Computed values

With r2SCAN on HSE06 geometries, we obtain for the V$_{\mathrm{C}}$–P$_{\mathrm{Si}}$ pair in β-silicon carbide (3C polytype, charge +2, spin 1/2, about C3v symmetry, nucleus: Si with 4 C at 1.87 to 1.91 Å, 3.03 Å from the atom with the most spin, mean of 3 alike) (remark: the isotropic part lacks core polarization) a ²⁹Si isotropic hyperfine coupling constant of -21.0 MHz and an A$_{dip}$(²⁹Si) (A∥ = A$_{iso}$ + 2A_dip) of -3.23 MHz.
Calculations on the Cr$_{\mathrm{i}}$–In$_{\mathrm{Si}}$ pair in Si (silicon) (charge 0, spin 5/2, about C3v symmetry, nucleus: Si with 4 Si at 2.32 to 2.36 Å, 4.82 Å from the atom with the most spin, mean of 3 alike) with DD-PBE0 on HSE06 geometries (remark: the isotropic part lacks core polarization) yield a ²⁹Si isotropic hyperfine coupling constant of -6.47 MHz and an A$_{dip}$(²⁹Si) (A∥ = A$_{iso}$ + 2A_dip) of -0.45 MHz.